intermetallic CrRu8 in I4/mmm / r2SCAN / calculated energy band gap: 0.0 eV
InGeSb in Cm / TM / calculated energy band gap: 0.0 eV